First-principles data

With PET-OMat-S (machine-learned potential), we obtain for Sr₂NiO₃Br [P4/nmm] (constrained to the Sr₂NiO₃Cl lattice) a shear modulus (Hill average) of 42.03 GPa, a Young's modulus (Hill average) of 105.8 GPa, an elastic constant C11 of 145.8 GPa, an elastic constant C12 of 64.82 GPa, an elastic constant C13 of 48.41 GPa and an elastic constant C33 of 80.24 GPa.